monoclinic ZrTaTiWC₄ (space group Cm) by DFT-LDA (remark: doubtful: it includes the strain energy of another functional's geometry) -> energy of mixing from ZrTi2WC4 and ZrTa2WC4 in the C2/m structure -13.62 meV/atom